Computed values

Within AMSET without the carriers' screening of phonons (r2SCAN's bands fitted to HSE06's, with spin-orbit coupling), RaLa2ZnTe5 (I4/mcm) (temperature: 900, bands: hse06, carriers: electrons, doping: 19) is found to have a Seebeck coefficient calculated with AMSET at 900 K and an electron concentration of 10¹⁹ cm⁻³ of -355 μV/K, an AMSET-calculated power factor (PF) at 900 K, maximised over electron concentration of 3.8 μW/(cm K²), an AMSET-calculated best-axis power factor (PF) at 900 K, maximized over electron concentration of 5.8 μW/(cm K²), an n-type power factor anisotropy at 900 K (AMSET, best-axis peak over worst-axis value at the same doping) of 368.9 and a maximum figure of merit zT under electron doping at 900 K using an assumed lattice thermal conductivity of 0.27. Within AMSET without the carriers' screening of phonons (r2SCAN's bands fitted to HSE06's, with spin-orbit coupling), BiMg3Sb5 (I2_12_12_1, #24) (temperature: 900, bands: hse06, carriers: electrons, doping: 19) is found to have a Seebeck coefficient calculated with AMSET at 900 K and an electron concentration of 10¹⁹ cm⁻³ of -443 μV/K, an AMSET-calculated power factor (PF) at 900 K, maximised over electron concentration of 47.4 μW/(cm K²), an AMSET-calculated best-axis power factor (PF) at 900 K, maximized over electron concentration of 59.3 μW/(cm K²), an n-type power factor anisotropy at 900 K (AMSET, best-axis peak over worst-axis value at the same doping) of 2.3 and a maximum figure of merit zT under electron doping at 900 K using an assumed lattice thermal conductivity of 2.18. Bi3PbIn3Ni7Zr6Th (R3, #146) (temperature: 900, bands: hse06, carriers: electrons, doping: 19) was studied in AMSET without the carriers' screening of phonons (r2SCAN's bands fitted to HSE06's, with spin-orbit coupling), where its Seebeck coefficient calculated with AMSET at 900 K and an electron concentration of 10¹⁹ cm⁻³ equals -249 μV/K, its AMSET-calculated power factor (PF) at 900 K, maximised over electron concentration equals 67.1 μW/(cm K²), its AMSET-calculated best-axis power factor (PF) at 900 K, maximized over electron concentration equals 74.9 μW/(cm K²), its n-type power factor anisotropy at 900 K (AMSET, best-axis peak over worst-axis value at the same doping) equals 1.4 and its maximum figure of merit zT under electron doping at 900 K using an assumed lattice thermal conductivity equals 2.03. Within AMSET without the carriers' screening of phonons (r2SCAN's bands fitted to HSE06's, with spin-orbit coupling), Cu2PbO2 (C2/c, #15) (temperature: 900, bands: hse06, carriers: electrons, doping: 19) is found to have a Seebeck coefficient calculated with AMSET at 900 K and an electron concentration of 10¹⁹ cm⁻³ of -338 μV/K, an AMSET-calculated power factor (PF) at 900 K, maximised over electron concentration of 4.6 μW/(cm K²), an AMSET-calculated best-axis power factor (PF) at 900 K, maximized over electron concentration of 6.4 μW/(cm K²), an n-type power factor anisotropy at 900 K (AMSET, best-axis peak over worst-axis value at the same doping) of 2.3 and a maximum figure of merit zT under electron doping at 900 K using an assumed lattice thermal conductivity of 0.32. Sc3Tl3Te2Se4 (C2/m, #12) (temperature: 900, bands: hse06, carriers: electrons, doping: 19) was studied in AMSET without the carriers' screening of phonons (r2SCAN's bands fitted to HSE06's, with spin-orbit coupling), where its Seebeck coefficient calculated with AMSET at 900 K and an electron concentration of 10¹⁹ cm⁻³ equals -467 μV/K, its AMSET-calculated power factor (PF) at 900 K, maximised over electron concentration equals 4.2 μW/(cm K²), its AMSET-calculated best-axis power factor (PF) at 900 K, maximized over electron concentration equals 5.9 μW/(cm K²), its n-type power factor anisotropy at 900 K (AMSET, best-axis peak over worst-axis value at the same doping) equals 2.1 and its maximum figure of merit zT under electron doping at 900 K using an assumed lattice thermal conductivity equals 0.32. Within AMSET without the carriers' screening of phonons (r2SCAN's bands fitted to HSE06's, with spin-orbit coupling), Bi2Ba4Te (I-42d, #122) (temperature: 900, bands: hse06, carriers: electrons, doping: 19) is found to have a Seebeck coefficient calculated with AMSET at 900 K and an electron concentration of 10¹⁹ cm⁻³ of -487 μV/K, an AMSET-calculated power factor (PF) at 900 K, maximised over electron concentration of 3.8 μW/(cm K²), an AMSET-calculated best-axis power factor (PF) at 900 K, maximized over electron concentration of 4.9 μW/(cm K²), an n-type power factor anisotropy at 900 K (AMSET, best-axis peak over worst-axis value at the same doping) of 1.5 and a maximum figure of merit zT under electron doping at 900 K using an assumed lattice thermal conductivity of 0.29. Within AMSET without the carriers' screening of phonons (r2SCAN's bands fitted to HSE06's, with spin-orbit coupling), schafarzikite-type zinc antimonite (temperature: 900, bands: hse06, carriers: electrons, doping: 19) is found to have a Seebeck coefficient calculated with AMSET at 900 K and an electron concentration of 10¹⁹ cm⁻³ of -544 μV/K, an AMSET-calculated power factor (PF) at 900 K, maximised over electron concentration of 4.5 μW/(cm K²), an AMSET-calculated best-axis power factor (PF) at 900 K, maximized over electron concentration of 11.3 μW/(cm K²), an n-type power factor anisotropy at 900 K (AMSET, best-axis peak over worst-axis value at the same doping) of 9.6 and a maximum figure of merit zT under electron doping at 900 K using an assumed lattice thermal conductivity of 0.32. Within AMSET without the carriers' screening of phonons (r2SCAN's bands fitted to HSE06's, with spin-orbit coupling), Pb3Te2Se (P-3m1, #164) (temperature: 900, bands: hse06, carriers: electrons, doping: 19) is found to have a Seebeck coefficient calculated with AMSET at 900 K and an electron concentration of 10¹⁹ cm⁻³ of -203 μV/K, an AMSET-calculated power factor (PF) at 900 K, maximised over electron concentration of 20.1 μW/(cm K²), an AMSET-calculated best-axis power factor (PF) at 900 K, maximized over electron concentration of 20.7 μW/(cm K²), an n-type power factor anisotropy at 900 K (AMSET, best-axis peak over worst-axis value at the same doping) of 1.0 and a maximum figure of merit zT under electron doping at 900 K using an assumed lattice thermal conductivity of 0.69. Sn3RbSb3 (Cmc2_1, #36) was studied in AMSET without the carriers' screening of phonons (r2SCAN's bands fitted to HSE06's, with spin-orbit coupling), where its Seebeck coefficient calculated with AMSET at 900 K and an electron concentration of 10¹⁹ cm⁻³ equals -460 μV/K, its electron POP scattering rate at 900 K (undoped crystal) equals 137.1 per ps and its relative contribution of polar optical phonons to electron scattering in the pure crystal at 900 K equals 84 %. Within AMSET without the carriers' screening of phonons (r2SCAN's bands fitted to HSE06's, with spin-orbit coupling), Cd2AsP (P2_1/c, #14) (temperature: 900, bands: hse06, carriers: electrons, doping: 19) is found to have a Seebeck coefficient calculated with AMSET at 900 K and an electron concentration of 10¹⁹ cm⁻³ of -424 μV/K, an AMSET-calculated power factor (PF) at 900 K, maximised over electron concentration of 38.6 μW/(cm K²), an AMSET-calculated best-axis power factor (PF) at 900 K, maximized over electron concentration of 41.7 μW/(cm K²), an n-type power factor anisotropy at 900 K (AMSET, best-axis peak over worst-axis value at the same doping) of 1.2 and a maximum figure of merit zT under electron doping at 900 K using an assumed lattice thermal conductivity of 1.75. Ga12ZnK4P10 (I-43m, #217) (temperature: 900, bands: hse06, carriers: electrons, doping: 19) was studied in AMSET without the carriers' screening of phonons (r2SCAN's bands fitted to HSE06's, with spin-orbit coupling), where its Seebeck coefficient calculated with AMSET at 900 K and an electron concentration of 10¹⁹ cm⁻³ equals -438 μV/K, its AMSET-calculated power factor (PF) at 900 K, maximised over electron concentration equals 39.3 μW/(cm K²), its AMSET-calculated best-axis power factor (PF) at 900 K, maximized over electron concentration equals 39.3 μW/(cm K²), its n-type power factor anisotropy at 900 K (AMSET, best-axis peak over worst-axis value at the same doping) equals 1.0 and its maximum figure of merit zT under electron doping at 900 K using an assumed lattice thermal conductivity equals 1.64. MoCu2O4 (P2/c, #13) (temperature: 900, bands: hse06, carriers: electrons, doping: 19) was studied in AMSET without the carriers' screening of phonons (r2SCAN's bands fitted to HSE06's, with spin-orbit coupling), where its Seebeck coefficient calculated with AMSET at 900 K and an electron concentration of 10¹⁹ cm⁻³ equals -613 μV/K, its AMSET-calculated power factor (PF) at 900 K, maximised over electron concentration equals 7.1 μW/(cm K²), its AMSET-calculated best-axis power factor (PF) at 900 K, maximized over electron concentration equals 9.9 μW/(cm K²), its n-type power factor anisotropy at 900 K (AMSET, best-axis peak over worst-axis value at the same doping) equals 2.1 and its maximum figure of merit zT under electron doping at 900 K using an assumed lattice thermal conductivity equals 0.56. Within AMSET without the carriers' screening of phonons (r2SCAN's bands fitted to HSE06's, with spin-orbit coupling), TaCu3Te2Se2 (Cmm2, #35) (temperature: 900, bands: hse06, carriers: electrons, doping: 19) is found to have a Seebeck coefficient calculated with AMSET at 900 K and an electron concentration of 10¹⁹ cm⁻³ of -545 μV/K, an AMSET-calculated power factor (PF) at 900 K, maximised over electron concentration of 22.9 μW/(cm K²), an AMSET-calculated best-axis power factor (PF) at 900 K, maximized over electron concentration of 23.3 μW/(cm K²), an n-type power factor anisotropy at 900 K (AMSET, best-axis peak over worst-axis value at the same doping) of 1.0 and a maximum figure of merit zT under electron doping at 900 K using an assumed lattice thermal conductivity of 1.45. ZrBa2Te2Se2 (Pbam, #55) (temperature: 900, bands: hse06, carriers: electrons, doping: 19) was studied in AMSET without the carriers' screening of phonons (r2SCAN's bands fitted to HSE06's, with spin-orbit coupling), where its Seebeck coefficient calculated with AMSET at 900 K and an electron concentration of 10¹⁹ cm⁻³ equals -453 μV/K, its AMSET-calculated power factor (PF) at 900 K, maximised over electron concentration equals 5.6 μW/(cm K²), its AMSET-calculated best-axis power factor (PF) at 900 K, maximized over electron concentration equals 16.6 μW/(cm K²), its n-type power factor anisotropy at 900 K (AMSET, best-axis peak over worst-axis value at the same doping) equals 565.9 and its maximum figure of merit zT under electron doping at 900 K using an assumed lattice thermal conductivity equals 0.41. Li6LaAs3 (R-3m) (temperature: 900, bands: hse06, carriers: electrons, doping: 19) was studied in AMSET without the carriers' screening of phonons (r2SCAN's bands fitted to HSE06's, with spin-orbit coupling), where its Seebeck coefficient calculated with AMSET at 900 K and an electron concentration of 10¹⁹ cm⁻³ equals -435 μV/K, its AMSET-calculated power factor (PF) at 900 K, maximised over electron concentration equals 17.6 μW/(cm K²), its AMSET-calculated best-axis power factor (PF) at 900 K, maximized over electron concentration equals 25.8 μW/(cm K²), its n-type power factor anisotropy at 900 K (AMSET, best-axis peak over worst-axis value at the same doping) equals 11.7 and its maximum figure of merit zT under electron doping at 900 K using an assumed lattice thermal conductivity equals 0.85. Within AMSET without the carriers' screening of phonons (r2SCAN's bands fitted to HSE06's, with spin-orbit coupling), Ge2SeS (Pmc21) (temperature: 900, bands: hse06, carriers: electrons, doping: 19) is found to have a Seebeck coefficient calculated with AMSET at 900 K and an electron concentration of 10¹⁹ cm⁻³ of -506 μV/K, an AMSET-calculated power factor (PF) at 900 K, maximised over electron concentration of 36.6 μW/(cm K²), an AMSET-calculated best-axis power factor (PF) at 900 K, maximized over electron concentration of 52.1 μW/(cm K²), an n-type power factor anisotropy at 900 K (AMSET, best-axis peak over worst-axis value at the same doping) of 2.2 and a maximum figure of merit zT under electron doping at 900 K using an assumed lattice thermal conductivity of 1.60. Within AMSET without the carriers' screening of phonons (r2SCAN's bands fitted to HSE06's, with spin-orbit coupling), Cu4AgYO8 (I-4, #82) (temperature: 900, bands: hse06, carriers: electrons, doping: 19) is found to have a Seebeck coefficient calculated with AMSET at 900 K and an electron concentration of 10¹⁹ cm⁻³ of -534 μV/K, an AMSET-calculated power factor (PF) at 900 K, maximised over electron concentration of 12.6 μW/(cm K²), an AMSET-calculated best-axis power factor (PF) at 900 K, maximized over electron concentration of 13.8 μW/(cm K²), an n-type power factor anisotropy at 900 K (AMSET, best-axis peak over worst-axis value at the same doping) of 1.4 and a maximum figure of merit zT under electron doping at 900 K using an assumed lattice thermal conductivity of 0.88. Sn4AlGaRb2 (P2_1, #4) was studied in AMSET without the carriers' screening of phonons (r2SCAN's bands fitted to HSE06's, with spin-orbit coupling), where its Seebeck coefficient calculated with AMSET at 900 K and an electron concentration of 10¹⁹ cm⁻³ equals -363 μV/K, its electron POP scattering rate at 900 K (undoped crystal) equals 22.4 per ps and its relative contribution of polar optical phonons to electron scattering in the pure crystal at 900 K equals 82 %. TaAuCu2Te4 (P-42m, #111) (temperature: 900, bands: hse06, carriers: electrons, doping: 19) was studied in AMSET without the carriers' screening of phonons (r2SCAN's bands fitted to HSE06's, with spin-orbit coupling), where its Seebeck coefficient calculated with AMSET at 900 K and an electron concentration of 10¹⁹ cm⁻³ equals -486 μV/K, its AMSET-calculated power factor (PF) at 900 K, maximised over electron concentration equals 25.0 μW/(cm K²), its AMSET-calculated best-axis power factor (PF) at 900 K, maximized over electron concentration equals 32.0 μW/(cm K²), its n-type power factor anisotropy at 900 K (AMSET, best-axis peak over worst-axis value at the same doping) equals 2.9 and its maximum figure of merit zT under electron doping at 900 K using an assumed lattice thermal conductivity equals 1.25. Si2Te3 (silicon sesquitelluride) (C2/m, #12) (temperature: 900, bands: hse06, carriers: electrons, doping: 19) was studied in AMSET without the carriers' screening of phonons (r2SCAN's bands fitted to HSE06's, with spin-orbit coupling), where its Seebeck coefficient calculated with AMSET at 900 K and an electron concentration of 10¹⁹ cm⁻³ equals -565 μV/K, its AMSET-calculated power factor (PF) at 900 K, maximised over electron concentration equals 19.9 μW/(cm K²), its AMSET-calculated best-axis power factor (PF) at 900 K, maximized over electron concentration equals 45.6 μW/(cm K²), its n-type power factor anisotropy at 900 K (AMSET, best-axis peak over worst-axis value at the same doping) equals 12.3 and its maximum figure of merit zT under electron doping at 900 K using an assumed lattice thermal conductivity equals 1.24. Within AMSET without the carriers' screening of phonons (r2SCAN's bands fitted to HSE06's, with spin-orbit coupling), WCu3SbTe3 (R3m, #160) (temperature: 900, bands: hse06, carriers: electrons, doping: 19) is found to have a Seebeck coefficient calculated with AMSET at 900 K and an electron concentration of 10¹⁹ cm⁻³ of -444 μV/K, an AMSET-calculated best-axis power factor (PF) at 900 K, maximized over electron concentration of 33.6 μW/(cm K²) and an n-type power factor anisotropy at 900 K (AMSET, best-axis peak over worst-axis value at the same doping) of 1.1. AgNaSb2 (P2_12_12_1, #19) was studied in AMSET without the carriers' screening of phonons (r2SCAN's bands fitted to HSE06's, with spin-orbit coupling), where its Seebeck coefficient calculated with AMSET at 900 K and an electron concentration of 10¹⁹ cm⁻³ equals -250 μV/K, its electron POP scattering rate at 900 K (undoped crystal) equals 77.2 per ps and its relative contribution of polar optical phonons to electron scattering in the pure crystal at 900 K equals 93 %. CdMgTe4 (R-3, #148) (temperature: 900, bands: hse06, carriers: electrons, doping: 19) was studied in AMSET without the carriers' screening of phonons (r2SCAN's bands fitted to HSE06's, with spin-orbit coupling), where its Seebeck coefficient calculated with AMSET at 900 K and an electron concentration of 10¹⁹ cm⁻³ equals -479 μV/K, its AMSET-calculated power factor (PF) at 900 K, maximised over electron concentration equals 7.2 μW/(cm K²), its AMSET-calculated best-axis power factor (PF) at 900 K, maximized over electron concentration equals 7.4 μW/(cm K²), its n-type power factor anisotropy at 900 K (AMSET, best-axis peak over worst-axis value at the same doping) equals 1.1 and its maximum figure of merit zT under electron doping at 900 K using an assumed lattice thermal conductivity equals 0.58. Within AMSET without the carriers' screening of phonons (r2SCAN's bands fitted to HSE06's, with spin-orbit coupling), Te8S (C2) (temperature: 900, bands: hse06, carriers: electrons, doping: 19) is found to have a Seebeck coefficient calculated with AMSET at 900 K and an electron concentration of 10¹⁹ cm⁻³ of -467 μV/K, an AMSET-calculated power factor (PF) at 900 K, maximised over electron concentration of 20.5 μW/(cm K²), an AMSET-calculated best-axis power factor (PF) at 900 K, maximized over electron concentration of 24.9 μW/(cm K²), an n-type power factor anisotropy at 900 K (AMSET, best-axis peak over worst-axis value at the same doping) of 1.5 and a maximum figure of merit zT under electron doping at 900 K using an assumed lattice thermal conductivity of 1.12. Hg2Ni3O8 (C2/m) (temperature: 900, bands: hse06, carriers: electrons, doping: 19) was studied in AMSET without the carriers' screening of phonons (r2SCAN's bands fitted to HSE06's, with spin-orbit coupling), where its Seebeck coefficient calculated with AMSET at 900 K and an electron concentration of 10¹⁹ cm⁻³ equals -593 μV/K, its AMSET-calculated power factor (PF) at 900 K, maximised over electron concentration equals 14.5 μW/(cm K²), its AMSET-calculated best-axis power factor (PF) at 900 K, maximized over electron concentration equals 17.5 μW/(cm K²), its n-type power factor anisotropy at 900 K (AMSET, best-axis peak over worst-axis value at the same doping) equals 1.5 and its maximum figure of merit zT under electron doping at 900 K using an assumed lattice thermal conductivity equals 0.97. Within AMSET without the carriers' screening of phonons (r2SCAN's bands fitted to HSE06's, with spin-orbit coupling), SiTe2 (silicon ditelluride) (Fdd2, #43) (temperature: 900, bands: hse06, carriers: electrons, doping: 19) is found to have a Seebeck coefficient calculated with AMSET at 900 K and an electron concentration of 10¹⁹ cm⁻³ of -474 μV/K, an AMSET-calculated power factor (PF) at 900 K, maximised over electron concentration of 9.0 μW/(cm K²), an AMSET-calculated best-axis power factor (PF) at 900 K, maximized over electron concentration of 15.2 μW/(cm K²), an n-type power factor anisotropy at 900 K (AMSET, best-axis peak over worst-axis value at the same doping) of 3.3 and a maximum figure of merit zT under electron doping at 900 K using an assumed lattice thermal conductivity of 0.65. Within AMSET without the carriers' screening of phonons (r2SCAN's bands fitted to HSE06's, with spin-orbit coupling), chalcopyrite CuBTe2 (temperature: 900, bands: hse06, carriers: electrons, doping: 19) is found to have a Seebeck coefficient calculated with AMSET at 900 K and an electron concentration of 10¹⁹ cm⁻³ of -481 μV/K, an AMSET-calculated power factor (PF) at 900 K, maximised over electron concentration of 92.4 μW/(cm K²), an AMSET-calculated best-axis power factor (PF) at 900 K, maximized over electron concentration of 114.1 μW/(cm K²), an n-type power factor anisotropy at 900 K (AMSET, best-axis peak over worst-axis value at the same doping) of 1.4 and a maximum figure of merit zT under electron doping at 900 K using an assumed lattice thermal conductivity of 3.43. TaAg3Te4 (P-43m, #215) (temperature: 900, bands: hse06, carriers: electrons, doping: 19) was studied in AMSET without the carriers' screening of phonons (r2SCAN's bands fitted to HSE06's, with spin-orbit coupling), where its Seebeck coefficient calculated with AMSET at 900 K and an electron concentration of 10¹⁹ cm⁻³ equals -540 μV/K, its AMSET-calculated power factor (PF) at 900 K, maximised over electron concentration equals 11.4 μW/(cm K²), its AMSET-calculated best-axis power factor (PF) at 900 K, maximized over electron concentration equals 11.4 μW/(cm K²), its n-type power factor anisotropy at 900 K (AMSET, best-axis peak over worst-axis value at the same doping) equals 1.0 and its maximum figure of merit zT under electron doping at 900 K using an assumed lattice thermal conductivity equals 0.84. Within AMSET without the carriers' screening of phonons (r2SCAN's bands fitted to HSE06's, with spin-orbit coupling), Zn2GeSe4 (I-42m, #121) (temperature: 900, bands: hse06, carriers: electrons, doping: 19) is found to have a Seebeck coefficient calculated with AMSET at 900 K and an electron concentration of 10¹⁹ cm⁻³ of -408 μV/K, an AMSET-calculated power factor (PF) at 900 K, maximised over electron concentration of 7.5 μW/(cm K²), an AMSET-calculated best-axis power factor (PF) at 900 K, maximized over electron concentration of 10.2 μW/(cm K²), an n-type power factor anisotropy at 900 K (AMSET, best-axis peak over worst-axis value at the same doping) of 4.5 and a maximum figure of merit zT under electron doping at 900 K using an assumed lattice thermal conductivity of 0.51. Within AMSET without the carriers' screening of phonons (r2SCAN's bands fitted to HSE06's, with spin-orbit coupling), Pb2TeSe (R-3m, #166) (temperature: 900, bands: hse06, carriers: electrons, doping: 19) is found to have a Seebeck coefficient calculated with AMSET at 900 K and an electron concentration of 10¹⁹ cm⁻³ of -200 μV/K, an AMSET-calculated power factor (PF) at 900 K, maximised over electron concentration of 17.8 μW/(cm K²), an AMSET-calculated best-axis power factor (PF) at 900 K, maximized over electron concentration of 17.9 μW/(cm K²), an n-type power factor anisotropy at 900 K (AMSET, best-axis peak over worst-axis value at the same doping) of 1.0 and a maximum figure of merit zT under electron doping at 900 K using an assumed lattice thermal conductivity of 0.64. CaPo (calcium polonide) (P6_3/mmc, #194) (temperature: 900, bands: hse06, carriers: electrons, doping: 19) was studied in AMSET without the carriers' screening of phonons (r2SCAN's bands fitted to HSE06's, with spin-orbit coupling), where its Seebeck coefficient calculated with AMSET at 900 K and an electron concentration of 10¹⁹ cm⁻³ equals -443 μV/K, its AMSET-calculated power factor (PF) at 900 K, maximised over electron concentration equals 17.2 μW/(cm K²), its AMSET-calculated best-axis power factor (PF) at 900 K, maximized over electron concentration equals 19.9 μW/(cm K²), its n-type power factor anisotropy at 900 K (AMSET, best-axis peak over worst-axis value at the same doping) equals 1.7 and its maximum figure of merit zT under electron doping at 900 K using an assumed lattice thermal conductivity equals 0.87. SnGe2Te3 (Cm, #8) was studied in AMSET without the carriers' screening of phonons (r2SCAN's bands fitted to HSE06's, with spin-orbit coupling), where its Seebeck coefficient calculated with AMSET at 900 K and an electron concentration of 10¹⁹ cm⁻³ equals -352 μV/K, its electron POP scattering rate at 900 K (undoped crystal) equals 47.5 per ps, its relative contribution of polar optical phonons to electron scattering in the pure crystal at 900 K equals 70 % and its electrical conductivity σ calculated with AMSET for 10¹⁹ cm⁻³ electron doping at 900 K equals 215 S/cm.